DFT results

Crystal & Symmetry & Theory & Shear modulus (Hill average) [GPa] & Young's modulus (Hill average) [GPa] & Elastic constant C11 [GPa] & Elastic constant C12 [GPa] & Elastic constant C13 [GPa] & Elastic constant C33 [GPa] \\
\hline
Hf5RhNi4 & P4/mmm & MACE-MPA-0 (machine-learned potential) & 40.00 & 109.8 & 192.7 & 120.5 & 118.5 & 191.5 \\